NbB2 [P6/mmm], Hf migration by the vacancy mechanism, on Nb's site, paired with a vacancy of Nb by PBEsol on r²SCAN geometries (remark: the same calculation in r2SCAN missed its lab check) -> diffusion activation energy at constant vacancy concentration 6.46 eV